r2SCAN run on monoclinic HfO2 (P21/c), interstitial W finished: Bader charge of the W atom (defect charge -1) = 0.63 e, Bader charge of the W atom (defect charge -2) = 0.38 e
r2SCAN run on ScAl₇N₈ (Cm), W in an interstitial position (Wᵢ), an ordered alloy finished: Bader charge of the W atom (defect charge -1) = 0.06 e, Bader charge of the W atom (defect charge -2) = -0.37 e
r2SCAN run on MgAl2O4 spinel (Fd-3m), interstitial W finished: Bader charge of the W atom (defect charge +4) = 2.35 e, Bader charge of the W atom (defect charge +3) = 1.89 e, Bader charge of the W atom (defect charge +2) = 1.29 e, Bader charge of the W atom (defect charge +1) = 0.48 e, Bader charge of the W atom (defect charge 0) = -0.13 e, Bader charge of the W atom (defect charge -1) = -0.80 e